Simulation summary

orthorhombic Cu3Ba2NaO6 (space group Fmmm) was studied in DFT (r2SCAN), where its average net Bader charge per Na atom equals 0.86 e, its average net Bader charge per Ba atom equals 1.60 e, its average net Bader charge per Cu atom equals 1.01 e and its average net Bader charge per O atom equals -1.18 e.